DFT results

compound  space group  method  lowest optical phonon frequency at Γ (imaginary shown as negative) [1/cm]
Mn-Rh-Al compound MnRh6Al5  Cmmm, No. 65  DFT-PBEsol  128.3